Calculated properties

Compound, Space group, Method, Electron effective mass [m_e]
Sn3PbO8, P3_221, "r²SCAN, without spin-orbit coupling, over all directions", 0.35